Simulation summary

| Compound | Space group | Case | Method | Remark | Result |
|---|---|---|---|---|---|
| Ti2Ir2Au | P4/mbm, #127 | neutral native iridium interstitial (Ir_i), 30 atoms per supercell | PBEsol | - | DOS within ~0.4 eV of E_F 0.575 states/eV per atom |
| Y2Ag2MgGa2 | C2/m, #12 | - | SG4 | - | DOS within ~0.4 eV of E_F 0.573 states/eV per atom; E_mix (ref. Y2Ag2Ga3 and Y2Ag2Mg3, both C2/m) -19.97 meV atom⁻¹ |
| ScAu4Zn3 | P4/mmm, #123 | neutral scandium-on-zinc antisite (Sc_Zn) (site 1 of 3), 32 atoms per supercell | HSE06 | - | DOS within ~0.4 eV of E_F 0.346 states/eV per atom |
| SrRuIrO6 | P312 | neutral Sr interstitial, 27-atom cell | r2SCAN | doubtful | net spin magnetic moment per cell 5 μB; maximum site-projected spin moment 1.467 μB |